Relaxed structures from a DFT study of the aqueous cleavage of the Si-N bond of Si(NH2)3-NH2 (a cluster model of silicon nitride) by H3PO4; 6 further explicit waters

They can include metastable forms and fragments. Learned potentials proposed many of the starting structures.

The reactants' complex (23 H, 4 N, 10 O, 1 P and 1 Si atoms, singlet), relaxed in B3LYP-D4 in a continuum of water:
39
pbc="F F F"
N 1.868 0.589 0.273
Si 1.692 0.645 1.981
N 1.225 2.035 2.84
N 0.225 -0.427 2.206
N 3.113 0.044 2.662
O -0.633 0.378 -1.43
P -1.933 -0.114 -0.65
O -3.169 0.445 -1.487
O -1.891 0.55 0.709
O -2.03 -1.617 -0.659
O 2.264 -1.928 -0.891
O -1.445 3.207 0.67
O -3.175 3.101 -1.47
O 0.114 -2.828 0.652
O -1.481 -3.147 -2.812
O 0.575 -1.317 -2.996
H 1.018 0.707 -0.29
H 2.608 1.174 -0.117
H 0.302 2.443 2.705
H 1.912 2.757 3.048
H 0.314 -1.367 1.754
H 0.006 -0.579 3.197
H 3.326 0.123 3.653
H 3.695 -0.644 2.191
H -0.213 -0.28 -2.081
H -3.203 1.45 -1.524
H -0.63 -0.009 1.753
H 3.184 -2.231 -0.886
H 2.256 -1.043 -0.431
H -0.522 3.353 0.415
H -1.538 2.221 0.74
H -2.519 3.269 -0.747
H -2.772 3.468 -2.272
H -0.654 -2.458 0.158
H 0.89 -2.655 0.075
H -1.785 -2.597 -2.044
H -2.166 -3.041 -3.489
H -0.085 -2.049 -3.051
H 1.255 -1.629 -2.354

The products' complex (23 H, 4 N, 10 O, 1 P and 1 Si atoms, singlet), relaxed in B3LYP-D4 in a continuum of water:
39
pbc="F F F"
N 0.665 -2.617 0.319
Si 1.275 -1.188 -0.386
N -0.012 -1.307 -1.827
N 2.568 -0.992 1.055
N -1.091 -1.184 2.752
O 0.57 0.269 0.074
P 0.719 1.833 -0.073
O -0.662 2.432 -0.02
O 1.599 2.174 -1.237
O 1.436 2.291 1.305
O -2.75 -0.546 -1.034
O -2.618 1.057 1.275
O -2.066 1.872 -2.32
O 1.186 0.181 3.406
O 2.566 -1.1 -1.438
O 0.375 1.125 -3.507
H -0.039 -3.201 -0.123
H 1.098 -3.085 1.11
H 0.126 -0.544 -2.515
H -0.982 -1.189 -1.479
H 2.122 -0.738 1.955
H 3.136 -1.831 1.21
H -1.771 -0.527 2.358
H -0.787 -1.796 1.99
H 0.024 -2.19 -2.346
H 3.23 -0.239 0.846
H 0.915 1.527 -2.788
H -2.757 -0.123 -0.146
H -1.579 -1.762 3.438
H -1.612 2.18 -1.496
H -1.91 1.608 0.854
H 0.322 -0.306 3.217
H -2.652 0.229 -1.628
H 1.15 0.974 2.843
H 2.404 2.191 1.284
H 2.387 -1.123 -2.388
H -2.656 2.593 -2.586
H -0.534 1.419 -3.281
H -3.395 1.634 1.325

An intermediate (23 H, 4 N, 10 O, 1 P and 1 Si atoms, singlet), relaxed in B3LYP-D4 in a continuum of water:
39
pbc="F F F"
N -0.98 0.563 -2.557
Si -1.162 0.075 -0.9
N -2.51 -0.761 -0.21
N -2.02 1.811 -0.492
N -0.218 -1.577 -1.234
O 1.16 2.642 -0.445
P 1.193 1.465 0.63
O 2.499 0.707 0.53
O 0.859 2.069 1.962
O 0.039 0.469 0.2
O 2.603 -0.679 -1.793
O -0.624 0.735 3.759
O 1.611 1.688 -2.86
O 2.669 -1.66 1.839
O -1.801 -1.427 2.505
O 0.238 -2.905 1.328
H -1.59 1.291 -2.928
H -0.882 -0.169 -3.261
H -2.665 -1.735 -0.469
H -3.409 -0.29 -0.132
H -2.903 1.969 -0.988
H -2.224 1.9 0.509
H -0.668 -2.196 -1.914
H 0.738 -1.388 -1.577
H -1.404 2.597 -0.727
H 1.414 2.349 -1.377
H -0.088 1.242 3.092
H 3.435 -1.158 -1.916
H -0.094 -2.119 -0.355
H 2.796 -1.464 2.78
H -1.279 1.367 4.09
H 0.682 1.335 -2.868
H 2.137 0.884 -2.649
H 2.67 -0.231 -0.909
H 2.615 -0.773 1.398
H -1.402 -0.637 2.941
H -2.084 -1.116 1.612
H -0.447 -2.407 1.832
H 1.092 -2.465 1.552

An intermediate (23 H, 4 N, 10 O, 1 P and 1 Si atoms, singlet), relaxed in B3LYP-D4 in a continuum of water:
39
pbc="F F F"
N 0.08 1.332 -2.609
Si -0.817 0.364 -1.163
N -2.325 0.728 -1.844
N -1.674 -0.616 0.266
N 0.082 -1.156 -1.717
O 2.052 2.377 0.84
P 1.078 1.255 1.153
O 1.734 -0.126 1.142
O 0.233 1.495 2.403
O 0.026 1.273 -0.09
O 2.833 -0.746 -1.221
O -0.65 -0.533 3.958
O 2.803 2.009 -1.72
O -2.427 1.644 1.944
O -0.306 -3.576 -0.227
O 0.426 -2.25 2.025
H -0.307 2.278 -2.687
H 1.089 1.471 -2.42
H -2.453 1.298 -2.675
H -3.213 0.442 -1.441
H -2.379 -1.291 -0.049
H -1.02 -1.139 0.864
H -0.106 -1.362 -2.706
H 1.126 -1.034 -1.636
H -2.146 0.067 0.889
H 2.592 2.236 -0.77
H -0.135 -0.531 4.778
H 2.995 0.159 -1.564
H -0.139 -2.034 -1.194
H -2.866 1.48 2.791
H -0.282 0.217 3.417
H 3.432 2.676 -2.03
H -0.01 0.911 -3.541
H 2.538 -0.567 -0.287
H -1.456 1.661 2.157
H -1.222 -3.886 -0.174
H -0.112 -3.188 0.663
H -0.044 -1.855 2.792
H 0.968 -1.482 1.685
